Simulation summary

W2TeS3 in R3m (temperature: 300) was studied in r²SCAN+rVV10, where its lattice thermal conductivity in its best direction at 300 K by the Boltzmann equation in r2SCAN equals 41.41 W/(m K), its mean lattice thermal conductivity with one isotope of each element at 300 K by the Boltzmann equation in r2SCAN equals 29.96 W/(m K), its share of the heat-carrying phonons' scattering that is by four-phonon collisions at 300 K by the Boltzmann equation in r2SCAN equals 1.8 %, its free path beyond which half of the heat is carried at 300 K by the Boltzmann equation in r2SCAN equals 167.0 nm, its lattice thermal conductivity along a at 300 K by the Boltzmann equation in r2SCAN equals 41.41 W/(m K) and its lattice thermal conductivity along b at 300 K by the Boltzmann equation in r2SCAN equals 41.41 W/(m K).